PBEsol on HSE06 geometries run on monoclinic HfO2 (P21/c), La on Hf's site next to interstitial Cu, charge +1, spin 1/2, about C1 symmetry, nucleus: Hf with 7 O at 2.05 to 2.23 Å and 1 Cu at 2.56 Å, 2.56 Å from the atom with the most spin finished: net spin on the atom (in its Voronoi cell) = -0.005 electrons
hybrid DFT (HSE06) run on 4H-SiC (No. 186), B on the Si site neighboring vanadium on the Si site, 4H polytype, charge -1, spin 1/2, on the hexagonal site of Si and the quasi-cubic site of Si, about C1 symmetry, nucleus: Si with 4 C at 1.86 to 1.89 Å, 3.09 Å from the atom with the most spin finished: net spin on the atom (in its Voronoi cell) = 0.008 electrons, net s spin on the atom (in its PAW sphere) = 0.003 electrons, net p spin on the atom (in its PAW sphere) = 0.005 electrons, net d spin on the atom (in its PAW sphere) = -0.001 electrons